Q: What does rev-vdW-DF2 give for ordered GeS0.25Se0.75 (space group Pmm2) (external pressure of 4.5 GPa)?
A: The unit cell dimension a is 3.887 Å, the lattice constant b is 3.899 Å, the cell length c is 10.68 Å, the mass per unit volume is 5.739 g/cm3, the avg. NN distance rNN is 2.495 Å and the distance from germanium to the closest atom in its first coordination shell is 2.380 Å.

Q: What does PBE+U give for the potassium cobalt zinc oxide K2CoZn2O4 (space group C2/c)?
A: The unit cell dimension a is 14.98 Å, the lattice constant b is 6.484 Å, the cell length c is 5.815 Å and the conventional unit cell angle β is 103.5 degrees.

Task: estimate the Stillinger-Weber (force field) result for CdHgSeTe (space group P3m1) (uniaxially strained by -1% along [0001]).
Answer: lowest optical phonon frequency at Γ (imaginary shown as negative) 52.15 cm^-1

Q: What does PET-OMAD-S (machine-learned potential) give for the titanium tin sulfide TiSnS4 (space group I-4) (uniaxially strained by -1.5% along [001])?
A: The average volume per atom is 26 Å³/atom.

Experiment gives ZnIn2S4 ((III)a layered polytype, R3m) a density of 4.42 g/cm³.
Task: estimate the PBEsol result for the zinc indium sulfide ZnIn2S4 (space group I-4).
Answer: mass per unit volume 4.301 g/cm3, avg. NN distance rNN 2.374 Å, unit cell dimension a 5.434 Å, cell length c 11.07 Å and average of the 3 shortest interatomic distances from the S site 2.426 Å

Task: estimate the PBEsol result for the indium gallium aluminum arsenide InGaAlAs3 (space group Cm).
Answer: mass per unit volume 4.935 g/cm3, avg. NN distance rNN 2.480 Å, unit cell dimension a 13.61 Å, lattice constant b 4.105 Å, cell length c 5.810 Å and conventional unit cell angle β 115.2 degrees

Task: estimate the PBE result for intermetallic BaCu (space group P6_3/mmc) ((11-20) biaxial strain, ε = +2.4%).
Answer: density of electronic states g(E) within roughly 0.2 eV on either side of the Fermi level 0.685 states/eV per atom, E_strained − E_unstrained 4.211 meV atom⁻¹ and mean biaxial stress (tension positive) 0.758 GPa

Task: estimate the PW91 result for AlH3 (space group R-3c) (-2.4% biaxial strain in the (0001) plane, other dimensions held) (remark: doubtful).
Answer: hole effective mass (harmonic mean over directions) 1.529 m0

Task: estimate the PBEsol result for SrBi2TiO6 (space group P4/mmm).
Answer: density of electronic states g(E) within roughly 0.2 eV on either side of the Fermi level 0.360 states/eV per atom, spin polarization around the Fermi energy 57.74 % and largest local magnetic moment (spin contribution) 1.756 Bohr magnetons

Task: estimate the PBEsol result for ordered Ga0.4Al0.6 (space group Immm).
Answer: E_form 0.0 eV/atom

Q: What does PBEsol give for Mg2Hg6SeSTe6 (space group R3m)?
A: The mass per unit volume is 6.881 g/cm3, the avg. NN distance rNN is 2.671 Å, the unit cell dimension a is 8.959 Å, the cell length c is 22.17 Å and the average of the 4 shortest interatomic distances from the Mg site is 2.727 Å.

Task: estimate the LDA result for a sheet of VTaAs2Br2 (+1% biaxial strain in its plane).
Answer: total magnetic moment per atom 0.0 Bohr magnetons per atom

Task: estimate the PBEsol result for BaSc2HfO6 (space group P4/mmm) (remark: doubtful).
Answer: hole effective mass (harmonic mean over directions) 0.977 m0

Task: estimate the HSE06 result for vacancy-ordered double perovskite Cs2SnI6 (+2% strain along [001], no Poisson relaxation).
Answer: calculated energy band gap 1.0 eV

Experimentally, NaFeO2 (phase not stated) has a density of 4.05 g/cm³.
Q: What does PBEsol give for the sodium iron oxide NaFeO2 (space group C2/m)?
A: The unit cell dimension a is 5.328 Å, the cell length c is 5.589 Å, the mass per unit volume is 4.427 g/cm3 and the conventional unit cell angle β is 108.9 degrees.

Q: What does SevenNet-0 (machine-learned potential) give for the gallium bismuth oxide GaBiO4 (space group P3_121)?
A: The E_form is -1.0 eV/atom.

Task: estimate the PET-OMat-S (machine-learned potential) result for Hf4S5Se2Te (space group Cm).
Answer: E_form -1.4 eV/atom

Task: estimate the PBE+D3 result for the lithium gold nitride Li7Au2N3 (space group R-3m).
Answer: E_form -0.4 eV/atom

Task: estimate the PBE result for Lu2Ge2O5 (space group P-3m1).
Answer: calculated energy band gap 0.8 eV

Task: estimate the PBE+D3(BJ) result for ordered In0.5Ga0.5S (space group R3m) ((0001) biaxial strain, ε = +2%).
Answer: strain perpendicular to the (0001) plane -1.347 %

Q: What does HSE06 give for HfZrCl8 (space group P2)?
A: The calculated smallest valence-to-conduction band gap at the same k-point is 4.905 eV.

Q: What does PBEsol give for TlBiTe2 (space group R-3m)?
A: The average volume per atom is 34 Å³/atom.

Q: What does PBE give for La2CrC4 (space group Ibam)?
A: The largest local magnetic moment (spin contribution) is 0.810 Bohr magnetons.

Task: estimate the PBEsol result for VCr2N3 (space group P-6m2).
Answer: average volume per atom 8 Å³/atom

Task: estimate the PBE result for LaCr12C6 (space group R-3m).
Answer: E_form 0.0 eV/atom

Q: What does PET-MAD-S 1.6 (machine-learned potential) give for the lithium magnesium zirconium oxide Li2MgZrO4 (space group I-4m2)?
A: The lowest optical phonon frequency at Γ (imaginary shown as negative) is -97.42 cm^-1.

Q: What does r2SCAN+D3(BJ)-ATM give for SrCaTi2O6 (space group Cmmm)?
A: The E_form is -3.5 eV/atom.

Task: estimate the r2SCAN result for the hafnium tantalum carbide HfTaC2 (space group P4/mmm).
Answer: E_form -1.0 eV/atom

Q: What does r2SCAN give for Zr2SeTe3 (space group P3m1) (on the lattice of Mo2SeTe3)?
A: The density of electronic states g(E) within roughly 0.4 eV on either side of the Fermi level is 0.786 states/eV per atom.

Q: What does r2SCAN+rVV10 give for Hf2TaNiSi4 (space group Pm)?
A: The density of electronic states g(E) within roughly 0.2 eV on either side of the Fermi level is 0.403 states/eV per atom.

Q: What does r2SCAN give for CuPt-ordered InP0.5As0.5 (+1% strain along [0001], no Poisson relaxation)?
A: The lowest optical phonon frequency at Γ (imaginary shown as negative) is 50.43 cm^-1.

Task: estimate the PBE result for chalcopyrite NaPN2 (space group I-42d) ((001) biaxial strain, ε = -2.4%).
Answer: average electron effective mass 0.76 m0